Computed values

formula; case; functional; remark; impurity segregation energy at the most favourable site with respect to a substitutional lattice site in bulk RuAl (negative = exothermic) [eV]
substitutional Cl at the Ru site of the Σ5 (310)[001] symmetric tilt grain boundary in CsCl-type RuAl; one solute atom per 0.84 nm²; r2SCAN; not checked against measurements; -1.83